Calculated properties

Within DFT-LDA, the rhombohedral InGaF6(11-20) surface in R-3, No. 148 (5.2-Å-thick slab) is found to have an electron affinity (EA) of 6.47 eV. Within r²SCAN+SOC, the hexagonal ScAuIn(10-10) surface in P-62m, No. 189 (17.6-Å-thick slab) is found to have a theoretical bandgap energy of 0.00 eV. the tetragonal SrRu2GeAs(100) surface in I4mm, No. 107 (8.5-Å-thick slab) was studied in r²SCAN+rVV10, where its vacuum work function equals 4.01 eV. Within PBEsol+DMFT, substitutional Zn on the In site (next to 3 Cu, 6 In and 2 Ni) in trigonal NiCuIn3 in P3m1, No. 156 (sublattice concentration 1/18) is found to have a maximum PM-phase persistent d-shell moment of 0.031 Bohr magnetons and a maximum instantaneous local moment of a d shell of 0.937 Bohr magnetons. Within optPBE-vdW, a neutral K interstitial in WAs2 in C2/m (36-atom cell) is found to have a DOS within ~0.4 eV of E_F of 0.426 states/eV per atom. Substitutional Li on the In site in wolframite InNbO4 (sublattice concentration 1/8) was studied in r2SCAN meta-GGA, where its substitution energy equals 4.20 eV. monoclinic TiWSi4 in C2/m, No. 12 was studied in LDA (VWN), where its DOS within ~0.4 eV of E_F equals 0.442 states/eV per atom. Within r²SCAN+D3(BJ), Se substituting for Al in NiAs-type AlAs in P63/mmc (1 in 18) (remark: doubtful: it includes the strain energy of another functional's geometry) is found to have a substitution energy of 2.10 eV. Within DFT-LDA, the (10-10) surface of AgF in P63/mmc (10.6 Å film) is found to have a DOS within ~0.2 eV of E_F of 0.205 states/eV per atom. A neutral vacancy on the P sublattice in tetragonal BaPdCu5P2 in P4/mmm, No. 123 (36-atom cell, μ_i = μ_i(pure element)) was studied in TM (remark: doubtful: it includes the strain energy of another functional's geometry), where its defect formation energy equals 2.28 eV. Within DFT-LDA, a neutral Mg-on-Sr antisite in SrMg5Bi4 in P-3m1 (40-atom cell, from the pure elements) (remark: doubtful: it includes the strain energy of another functional's geometry) is found to have a defect formation energy of 2.35 eV. Within r²SCAN+D3(BJ)-ATM, the (11-20) surface of Y2LuScO6 in P-6m2 (3.6 Å film) is found to have a surface energy σ of 1.29 J m-2.